vanadium nitride VN (No. 187), constrained to the NbN lattice
functional: GGA-PBE
lowest zone-center optical phonon frequency (negative if imaginary): 153.9 1/cm